Simulation summary

When Zr2MnRh in Immm is calculated with MACE-MPA-0 (machine-learned potential), the G_VRH is 49.40 GPa, the E_Hill is 131.2 GPa, the frequency of the highest optical mode at Γ in the computed cell is 213.2 cm⁻¹, the energy difference ΔE with respect to the P4/mmm arrangement having 33% dissimilar-atom pairs is 32.33 meV per atom, the Voigt-Reuss-Hill Poisson ratio ν_VRH is 0.328 and the polycrystalline longitudinal elastic wave velocity vl is 4.853 km s⁻¹.
We ran SevenNet-0 (machine-learned potential) on triclinic PbBiAsO5 in P-1 and found that its G_VRH is 17.20 GPa, its E_Hill is 42.06 GPa, its Voigt-Reuss-Hill Poisson ratio ν_VRH is 0.223, its polycrystalline longitudinal elastic wave velocity vl is 2.652 km s⁻¹, its transverse elastic wave velocity in the polycrystal is 1.584 km s⁻¹ and its elastic-constant Debye temperature TD is 201.8 K.
When trigonal Ta2TiSiC4 in P3m1 is calculated with PET-OMat-S (machine-learned potential), the G_VRH is 64.99 GPa, the E_Hill is 174.4 GPa, the elastic stiffness c11 is 287.5 GPa, the elastic stiffness c12 is 115.5 GPa, the elastic stiffness c13 is 148.8 GPa and the elastic stiffness c33 is 257.4 GPa.
When cubic TaCo7 in Fm-3m is calculated with EAM (force field), the G_VRH is 68.25 GPa, the E_Hill is 182.2 GPa, the elastic stiffness c11 is 234.8 GPa, the elastic stiffness c12 is 159.2 GPa, the elastic stiffness c44 is 101.3 GPa and the Voigt-Reuss-Hill Poisson ratio ν_VRH is 0.335.
We ran EAM (force field) on trigonal Fe2Co7 in P-31m and found that its G_VRH is 52.18 GPa, its E_Hill is 141.6 GPa, its elastic stiffness c11 is 272.4 GPa, its elastic stiffness c12 is 126.2 GPa, its elastic stiffness c13 is 97.33 GPa and its elastic stiffness c33 is 297.5 GPa.
We ran PET-MAD-S 1.6 (machine-learned potential) on trigonal AuCuIn2Pb4 in P3m1 and found that its G_VRH is 13.58 GPa, its E_Hill is 37.36 GPa, its elastic stiffness c11 is 64.28 GPa, its elastic stiffness c12 is 40.34 GPa, its elastic stiffness c13 is 42.48 GPa and its elastic stiffness c33 is 72.82 GPa.
When rhombohedral KLiTlBi in R3m is calculated with DFT (PBEsol), the G_VRH is 8.33 GPa, the E_Hill is 21.45 GPa, the elastic stiffness c11 is 35.74 GPa, the elastic stiffness c12 is 14.24 GPa, the elastic stiffness c13 is 11.39 GPa and the elastic stiffness c33 is 17.49 GPa.
When tetragonal AgPtAu6 in I4/mmm (lattice parameters set to MgPtAu6 values) is calculated with MACE-MPA-0 (machine-learned potential), the G_VRH is 27.20 GPa, the E_Hill is 76.73 GPa, the elastic stiffness c11 is 167.3 GPa, the elastic stiffness c12 is 137.0 GPa, the elastic stiffness c13 is 128.8 GPa and the elastic stiffness c33 is 163.3 GPa.
We ran PET-OMat-S (machine-learned potential) on rhombohedral Ga5NAs3Sb in R3m and found that its G_VRH is 17.27 GPa, its E_Hill is 47.17 GPa, its elastic stiffness c11 is 72.91 GPa, its elastic stiffness c12 is 60.02 GPa, its elastic stiffness c13 is 34.28 GPa and its elastic stiffness c33 is 128.3 GPa.
We ran MACE-MPA-0 (machine-learned potential) on monoclinic FePb2SeTe2 in C2/m and found that its G_VRH is 14.66 GPa, its E_Hill is 39.27 GPa, its Voigt-Reuss-Hill Poisson ratio ν_VRH is 0.339, its polycrystalline longitudinal elastic wave velocity vl is 2.823 km s⁻¹, its transverse elastic wave velocity in the polycrystal is 1.393 km s⁻¹ and its elastic-constant Debye temperature TD is 150.8 K.
When tetragonal Zr2MnFeIr2Al2 in P-4m2 is calculated with PET-OMat-S (machine-learned potential), the G_VRH is 83.67 GPa, the E_Hill is 215.9 GPa, the elastic stiffness c11 is 283.4 GPa, the elastic stiffness c12 is 117.0 GPa, the elastic stiffness c13 is 114.5 GPa and the elastic stiffness c33 is 284.6 GPa.
We ran DFT-LDA on triclinic Sr2Se3 in P-1 and found that its G_VRH is 17.86 GPa, its E_Hill is 47.42 GPa, its Voigt-Reuss-Hill Poisson ratio ν_VRH is 0.328, its polycrystalline longitudinal elastic wave velocity vl is 3.772 km s⁻¹ and its transverse elastic wave velocity in the polycrystal is 1.910 km s⁻¹.
When tetragonal Sc5AuAg4 in P4/mmm is calculated with PET-OMat-S (machine-learned potential), the G_VRH is 23.42 GPa, the E_Hill is 64.05 GPa, the elastic stiffness c11 is 93.74 GPa, the elastic stiffness c12 is 74.58 GPa, the elastic stiffness c13 is 74.10 GPa and the elastic stiffness c33 is 93.19 GPa.
We ran PET-OMat-S (machine-learned potential) on hexagonal CoPtCu6 in P-6m2 and found that its G_VRH is 49.26 GPa, its E_Hill is 133.5 GPa, its elastic stiffness c11 is 227.1 GPa, its elastic stiffness c12 is 133.3 GPa, its elastic stiffness c13 is 100.1 GPa and its elastic stiffness c33 is 254.4 GPa.
When orthorhombic BaPb3S4 in Cmmm is calculated with r2SCAN meta-GGA, the G_VRH is 28.25 GPa, the E_Hill is 72.20 GPa, the Voigt-Reuss-Hill Poisson ratio ν_VRH is 0.278, the polycrystalline longitudinal elastic wave velocity vl is 3.751 km s⁻¹ and the transverse elastic wave velocity in the polycrystal is 2.081 km s⁻¹.
We ran r2SCAN meta-GGA on cubic Pd7Hg in Fm-3m and found that its G_VRH is 43.13 GPa, its E_Hill is 119.3 GPa, its elastic stiffness c11 is 203.0 GPa, its elastic stiffness c12 is 154.8 GPa, its elastic stiffness c44 is 63.61 GPa and its Voigt-Reuss-Hill Poisson ratio ν_VRH is 0.384.
We ran PET-MAD-S 1.6 (machine-learned potential) on rhombohedral B2AsBi in R3m (lattice parameters set to B2AsSb values) and found that its G_VRH is 91.91 GPa, its E_Hill is 226.7 GPa, its elastic stiffness c11 is 271.2 GPa, its elastic stiffness c12 is 78.06 GPa, its elastic stiffness c13 is 64.25 GPa and its elastic stiffness c33 is 322.1 GPa.
We ran PET-OMAD-S (machine-learned potential) on cubic GeHf5N8 in F-43m and found that its G_VRH is 99.11 GPa, its E_Hill is 258.3 GPa, its elastic stiffness c11 is 337.9 GPa, its elastic stiffness c12 is 158.9 GPa, its elastic stiffness c44 is 106.1 GPa and its Voigt-Reuss-Hill Poisson ratio ν_VRH is 0.303.
When trigonal MgHg2Te3 in P-3m1 is calculated with PET-OMAD-S (machine-learned potential), the G_VRH is 11.55 GPa, the E_Hill is 32.06 GPa, the elastic stiffness c11 is 65.20 GPa, the elastic stiffness c12 is 37.65 GPa, the elastic stiffness c13 is 39.97 GPa and the elastic stiffness c33 is 63.62 GPa.
When Pd5Sn in C2/m is calculated with MACE-MPA-0 (machine-learned potential), the G_VRH is 40.15 GPa, the E_Hill is 110.7 GPa, the Voigt-Reuss-Hill Poisson ratio ν_VRH is 0.378, the polycrystalline longitudinal elastic wave velocity vl is 4.282 km s⁻¹, the transverse elastic wave velocity in the polycrystal is 1.895 km s⁻¹ and the elastic-constant Debye temperature TD is 252.1 K.
When monoclinic SrCaRh2O6 in C2/m is calculated with SevenNet-0 (machine-learned potential), the G_VRH is 57.41 GPa, the E_Hill is 151.5 GPa, the Voigt-Reuss-Hill Poisson ratio ν_VRH is 0.320, the polycrystalline longitudinal elastic wave velocity vl is 6.037 km s⁻¹, the transverse elastic wave velocity in the polycrystal is 3.108 km s⁻¹ and the elastic-constant Debye temperature TD is 452.6 K.
When orthorhombic Pb3ZnHg2Te6 in Cmmm is calculated with MACE-MPA-0 (machine-learned potential), the G_VRH is 14.50 GPa, the E_Hill is 38.17 GPa, the Voigt-Reuss-Hill Poisson ratio ν_VRH is 0.316, the polycrystalline longitudinal elastic wave velocity vl is 2.597 km s⁻¹, the transverse elastic wave velocity in the polycrystal is 1.346 km s⁻¹ and the elastic-constant Debye temperature TD is 141.2 K.
When tetragonal YPdAl5 in P4/mmm is calculated with PET-OMAD-S (machine-learned potential), the G_VRH is 53.35 GPa, the E_Hill is 133.4 GPa, the elastic stiffness c11 is 165.8 GPa, the elastic stiffness c12 is 39.00 GPa, the elastic stiffness c13 is 58.29 GPa and the elastic stiffness c33 is 160.3 GPa.
When trigonal TiHf2S2Se4 in P3m1 (at a pressure of 0.5 GPa) is calculated with r²SCAN+rVV10, the G_VRH is 27.65 GPa, the E_Hill is 67.62 GPa, the elastic stiffness c11 is 134.5 GPa, the elastic stiffness c12 is 28.80 GPa and the elastic stiffness c13 is 11.97 GPa.